DFT results

| formula | space group | case | theory | result |
|---|---|---|---|---|
| Ti2ScN | Cmmm | - | r2SCAN+rVV10 | net spin moment 0.00 μ_B/atom |
| ZrYN2 | R-3m | - | r2SCAN | r2SCAN electron-phonon resistivity at 300 K in the lowest-resistivity direction, including any SOC correction 12.81 micro-ohm cm |
| Ba4P2O | P21/c | - | HSEsol | net spin moment 0.00 μ_B/atom |
| Cu5Ti | F-43m | - | anisotropic Eliashberg theory in PBEsol | Tc obtained by solving the anisotropic Eliashberg equations 8.8 K |
| Pb5Bi2Te8 | P-3m1 | gap: own, wavelength: 589, thickness: 500 | r2SCAN | calculated energy of the absorption threshold above the fundamental gap 0.22 eV; calculated Kane parameter Ep for the transition across the lowest direct bandgap 0.39 eV; refractive index at a wavelength of 589 nm 7.45; optical birefringence at 589 nm 0.213 |
| (211) InKTe2 surface | I4/mcm | - | r2SCAN+rVV10 | surface energy 0.37 J m⁻² |
| YSc3O6 | Ia-3 | - | r2SCANh | E_f -3.87 eV/atom |
| tetragonal CdCu2GeSe4 | - | - | r2SCAN | elastic shear modulus 25 GPa; Young's modulus 66 GPa |